Ga2HfSe4 [R3m, no. 160] by r²SCAN → magnetization M 0.00 Bohr magnetons per atom
Cr5CoSi2 [P-4m2] by r²SCAN → magnetization M 0.00 Bohr magnetons per atom
Ag12Re4O16Te3Se [R3] by r²SCAN → magnetization M 0.00 Bohr magnetons per atom
Ru4TeSe7 [P21] by r²SCAN+rVV10 → magnetization M 0.00 Bohr magnetons per atom
LuScO3 [R-3, no. 148] by r²SCAN → magnetization M 0.00 Bohr magnetons per atom
ScMnCo2 [Fm-3m, no. 225] by r²SCAN → magnetization M 1.11 Bohr magnetons per atom
CaMo2As2 [P-6m2, no. 187] by r²SCAN → magnetization M 0.00 Bohr magnetons per atom
Cu21Mn3Si3O12(PO4)5 [P1, no. 1] by r²SCAN → magnetization M 0.00 Bohr magnetons per atom
Sr6Zr2SnO10S2 [P-1] by r²SCAN → magnetization M 0.00 Bohr magnetons per atom
CoNiB2 [Amm2, no. 38] by r²SCAN → magnetization M 0.00 Bohr magnetons per atom
CuHgBe2GaTe5 [C2, no. 5] by r²SCAN+rVV10 → magnetization M 0.00 Bohr magnetons per atom
Zr2Ni3Pd3 [P3m1, no. 156] by r²SCAN → magnetization M 0.00 Bohr magnetons per atom
rutile PdF2 [P42/mnm] by HSE06 → magnetization M 0.00 Bohr magnetons per atom
La2SnO2 [I4/mmm] by r²SCAN+rVV10 → magnetization M 0.00 Bohr magnetons per atom
CsGdF4 [P21/m, no. 11] by r²SCAN (remark: the magnetic order is undecided) → magnetization M 0.00 Bohr magnetons per atom
SrLaPrCo2ThO8 [Pma2, no. 28] by HSE06 (remark: 4f moments left out) → magnetization M 0.00 Bohr magnetons per atom
BaTa4O11 [P6322, no. 182] by r²SCAN → magnetization M 0.00 Bohr magnetons per atom
V3Cu4 [Fmmm] by PBEsol → magnetization M 0.00 Bohr magnetons per atom
In2SeS2 [Cm] by r²SCAN+rVV10 → magnetization M 0.00 Bohr magnetons per atom
PtGe2Si3As2 [P-1] by r²SCAN+rVV10 → magnetization M 0.00 Bohr magnetons per atom
Li7VAs4 [C2/c, no. 15] by r²SCAN+rVV10 → magnetization M 0.00 Bohr magnetons per atom
CuTa8Mo7O32 [Fmmm] by r²SCAN+U (remark: the magnetic order is undecided) → magnetization M 0.06 Bohr magnetons per atom
Ra2RuH6 [Fm-3m, no. 225] by r²SCAN+rVV10 → magnetization M 0.00 Bohr magnetons per atom
Y5HfN6 [C2/m, no. 12] by r²SCAN → magnetization M 0.00 Bohr magnetons per atom
β-LiAlO2 by r²SCAN → magnetization M 0.00 Bohr magnetons per atom
Na12BiNb3O16 [R3m, no. 160] by r²SCAN → magnetization M 0.00 Bohr magnetons per atom
HfSnB [R-3m, no. 166] by r²SCAN → magnetization M 0.00 Bohr magnetons per atom
Zn2SI2 [P-3m1, no. 164] by r²SCAN+rVV10 → magnetization M 0.00 Bohr magnetons per atom
LaNiSn2 [Cmcm] by r²SCAN → magnetization M 0.00 Bohr magnetons per atom
Cs2SiI6 [Fm-3m] by r²SCAN → magnetization M 0.00 Bohr magnetons per atom
Sr2CaPtAsTe2 [P63/mmc, no. 194] by r²SCAN → magnetization M 0.00 Bohr magnetons per atom
Bi2Ge3Te6 [C2/m, no. 12] by r²SCAN+D4 → magnetization M 0.00 Bohr magnetons per atom